* adsorbed CH3CH2C(O)CHCCCH on Ir(100): rev-vdW-DF2 sum of net atomic Bader charges over the adsorbate -0.81 e, ΔΦ upon adsorption (1 adsorbate per 1.19 nm²) -0.85 eV, highest adsorbate normal-mode frequency (harmonic approximation) 3126 1/cm